| compound | symmetry | functional | remark | ΔE_mix vs. P4/mmm SrCa3Pd4 and P4/mmm SrCa3Ag4 [meV/atom] |
|---|---|---|---|---|
| SrCa3Ag2Pd2 | P-4m2 | HSE06 | doubtful: it includes the strain energy of another functional's geometry | -2.289 |